First-principles data

Task: estimate the AM05 result for monoclinic Al2O7Si2 (C2/m).
Answer: calculated E_g 5.48 eV

Task: estimate the HSEsol result for NaLaAuP (F-43m).
Answer: calculated E_g 0.58 eV

Q: What does hybrid DFT (HSE06) give for Mg3N2 (R-3c) (at 8 GPa)?
A: The calculated E_g is 2.71 eV.
Experimentally, Mg3N2 (anti-bixbyite, Ia-3) at ambient pressure has a band gap of 2.8 eV.

Q: What does r2SCAN+rVV10 give for trigonal AlGa3P2Sb2 (P3m1)?
A: The calculated E_g is 0.00 eV.

Q: What does BEEF-vdW give for tetragonal Al2CuNi (P4/mmm) (on the lattice of NiPtAl2)?
A: The calculated E_g is 0.00 eV.

Task: estimate the HSEsol result for cubic copper(I) tetracyanoborate (P-43m).
Answer: calculated E_g 4.88 eV

Q: What does DD-r2SCANH give for monoclinic Cd2MgTe4Zn (Cm) (+1.5% biaxial strain in the (010) plane)?
A: The calculated E_g is 2.15 eV.

Q: What does hybrid DFT (HSE06) give for orthorhombic tridymite (SiO2) (C2221) (+1% biaxial strain in the (001) plane)?
A: The calculated E_g is 7.34 eV.
When unstrained SiO2 (phase not stated) is measured, the band gap is 9.0 eV (300 K).